Computed values

r2SCAN+rVV10 gives a surface Ge atom (bonded to 3 Ge, and to Si of the adsorbate; 0.5 Å below the adsorbate-free surface's top heavy atom) beside reacted SiI4 (split into I2Si (on Ge) and 2 × I (on Ge)) on clean Ge(100)-p(2×2) with buckled dimers (adsorbed at a surface density of 0.78 × 10¹⁴ per cm²) (remark: other products may be lower) a shortest Ge–Ge bond length of 2.43 Å, a Ge-Ge bond length (max) of 2.51 Å and a Ge(surface)-Si(adsorbate) bond distance of 2.48 Å.